MACE-MPA-0 (machine-learned potential) predicts that Fe2CoNi (P4mm) has an elastic constant C44 of 96.61 GPa, a Poisson's ratio (Hill average) of 0.347, a longitudinal speed of sound in a polycrystal of 5.148 km/s, a transverse speed of sound in a polycrystal of 2.493 km/s and an elastic Debye temperature of 369.3 K.
DFT (LDA) predicts that Cs2LiLuCl6 (R-3m) has a volume of 25.8 Å³/atom.
HSEsol gives the potassium lanthanum titanium oxide KLaTi₂O₆ (Amm2, #38) a computed band gap of 3.29 eV.
DFT-PBEsol predicts that RbBiO2 (R-3m) has a mean electron mass of 0.33 m_e.